Simulation summary

Calculations on a single B adatom on the Ru(0001) surface with transition-state theory on PBEsol with r2SCAN+rVV10's prefactor (remark: the same calculation in r2SCAN+rVV10 missed its lab check on barriers) yield a Γ_hop per path in the easiest direction at 25 °C of 18000 s⁻¹, a Γ_hop per path in the easiest direction at 100 °C of 1e+06 s⁻¹, a Γ_hop per path in the easiest direction at 250 °C of 1e+08 s⁻¹ and a Γ_hop per path in the easiest direction at 400 °C of 1.3e+09 s⁻¹. With transition-state theory on RPBE with r2SCAN+rVV10's prefactor, we obtain for a single copper adatom on Ta(110) whose surface layer is a quarter Al (remark: not checked against measurements; the added element's arrangement is assumed) a Γ_hop per path in the easiest direction at 25 °C of 90000 s⁻¹, a Γ_hop per path in the easiest direction at 100 °C of 2.6e+06 s⁻¹, a Γ_hop per path in the easiest direction at 250 °C of 1.2e+08 s⁻¹ and a Γ_hop per path in the easiest direction at 400 °C of 1e+09 s⁻¹. With transition-state theory on RPBE, we obtain for one Mo adatom on 0.25 ML N/Cu(100) (remark: not checked against measurements; the adatom is metastable, as it's lower once it enters or rearranges the surface; the added element's arrangement is assumed; the prefactor is assumed, and may be tenfold off) a Γ_hop per path in the easiest direction at 25 °C of 9.2e-14 s⁻¹, a Γ_hop per path in the easiest direction at 100 °C of 1.8e-08 s⁻¹, a Γ_hop per path in the easiest direction at 250 °C of 0.021 s⁻¹ and a Γ_hop per path in the easiest direction at 400 °C of 51 s⁻¹. With transition-state theory on PBEsol with r2SCAN+rVV10's prefactor, we obtain for an individual ruthenium adatom on a two-monolayer pseudomorphic silver film on Mo(110) (remark: not checked against measurements; the added element's arrangement is assumed) a Γ_hop per path in the easiest direction at 25 °C of 4000 s⁻¹, a Γ_hop per path in the easiest direction at 100 °C of 240000 s⁻¹, a Γ_hop per path in the easiest direction at 250 °C of 2.7e+07 s⁻¹ and a Γ_hop per path in the easiest direction at 400 °C of 3.6e+08 s⁻¹. With transition-state theory on PBEsol with r2SCAN+rVV10's prefactor, we obtain for Pd on graphene (one adsorbed atom) (remark: the same calculation in r2SCAN+rVV10 missed its lab check on barriers; only a scale, as the barrier is under 3 kT) a Γ_hop per path in the easiest direction at 25 °C of 3.6e+11 s⁻¹, a Γ_hop per path in the easiest direction at 100 °C of 5e+11 s⁻¹, a Γ_hop per path in the easiest direction at 250 °C of 7.4e+11 s⁻¹ and a Γ_hop per path in the easiest direction at 400 °C of 9.1e+11 s⁻¹. With transition-state theory on RPBE with PBEsol's prefactor, we obtain for a single Rh adatom on Rh(111) with Zn in a quarter of its top layer (remark: not checked against measurements; the added element's arrangement is assumed) a Γ_hop per path in the easiest direction at 25 °C of 760000 s⁻¹, a Γ_hop per path in the easiest direction at 100 °C of 1.5e+07 s⁻¹, a Γ_hop per path in the easiest direction at 250 °C of 4.5e+08 s⁻¹ and a Γ_hop per path in the easiest direction at 400 °C of 2.9e+09 s⁻¹. Calculations on one Cu adatom on 0.25 ML N/Co(0001) with transition-state theory on r2SCAN+rVV10 with RPBE's prefactor (remark: not checked against measurements; the added element's arrangement is assumed; only a scale, as the barrier is under 3 kT) yield a Γ_hop per path in the easiest direction at 400 °C of 2e+11 s⁻¹. With transition-state theory on RPBE with r2SCAN+rVV10's prefactor, we obtain for a single Ir adatom on Ir(111) with Ru in a quarter of its top layer (remark: not checked against measurements; the added element's arrangement is assumed) a Γ_hop per path in the easiest direction at 25 °C of 250000 s⁻¹, a Γ_hop per path in the easiest direction at 100 °C of 6.3e+06 s⁻¹, a Γ_hop per path in the easiest direction at 250 °C of 2.5e+08 s⁻¹ and a Γ_hop per path in the easiest direction at 400 °C of 1.9e+09 s⁻¹. With transition-state theory on RPBE with r2SCAN+rVV10's prefactor, we obtain for a single ruthenium adatom on W(110) whose surface layer is a quarter Cu (remark: not checked against measurements; the added element's arrangement is assumed) a Γ_hop per path in the easiest direction at 25 °C of 6.2e-10 s⁻¹, a Γ_hop per path in the easiest direction at 100 °C of 1.3e-05 s⁻¹, a Γ_hop per path in the easiest direction at 250 °C of 1.2 s⁻¹ and a Γ_hop per path in the easiest direction at 400 °C of 660 s⁻¹. Calculations on a single oxygen adatom on bare TiN(111) ending in Ti with transition-state theory on rev-vdW-DF2 (remark: the same calculation in r2SCAN+rVV10 missed its lab check on barriers; the program warned about an electronic state) yield a Γ_hop per path in the easiest direction at 25 °C of 11000 s⁻¹, a Γ_hop per path in the easiest direction at 100 °C of 620000 s⁻¹, a Γ_hop per path in the easiest direction at 250 °C of 6.4e+07 s⁻¹ and a Γ_hop per path in the easiest direction at 400 °C of 8.3e+08 s⁻¹. Calculations on a single Pt adatom on a 1.5% biaxially compressed Pt(111) surface with transition-state theory on PBEsol with r2SCAN+rVV10's prefactor (remark: not checked against measurements) yield a Γ_hop per path in the easiest direction at 25 °C of 1.1e+07 s⁻¹, a Γ_hop per path in the easiest direction at 100 °C of 1.2e+08 s⁻¹, a Γ_hop per path in the easiest direction at 250 °C of 2e+09 s⁻¹ and a Γ_hop per path in the easiest direction at 400 °C of 9.4e+09 s⁻¹. With transition-state theory on PBEsol with r2SCAN+rVV10's prefactor, we obtain for a single Ru adatom on the Au(111) surface (remark: the same calculation in r2SCAN+rVV10 missed its lab check on barriers) a Γ_hop per path in the easiest direction at 25 °C of 5.2e+10 s⁻¹ and a Γ_hop per path in the easiest direction at 100 °C of 1.1e+11 s⁻¹. With transition-state theory on HSE06//r2SCAN+rVV10, we obtain for a single Au adatom on bare α-quartz SiO2(0001), closed by siloxane bridges (remark: the same calculation in r2SCAN+rVV10 missed its lab check on barriers; the prefactor is assumed, and may be tenfold off; only a scale, as the barrier is under 3 kT) a Γ_hop per path in the easiest direction at 25 °C of 6.2e+12 s⁻¹, a Γ_hop per path in the easiest direction at 100 °C of 7.8e+12 s⁻¹, a Γ_hop per path in the easiest direction at 250 °C of 1.1e+13 s⁻¹ and a Γ_hop per path in the easiest direction at 400 °C of 1.4e+13 s⁻¹. With transition-state theory on r2SCAN+rVV10 with rev-vdW-DF2's prefactor, we obtain for a single Mn adatom on θ-TaN(0001), with a full layer of NH in the places of the next N (remark: this method missed its lab check on barriers; the program warned about an electronic state; the slab's magnetism may be an artefact; an idealized termination) a Γ_hop per path in the easiest direction at 25 °C of 62 s⁻¹, a Γ_hop per path in the easiest direction at 100 °C of 10000 s⁻¹, a Γ_hop per path in the easiest direction at 250 °C of 3.6e+06 s⁻¹ and a Γ_hop per path in the easiest direction at 400 °C of 9.3e+07 s⁻¹.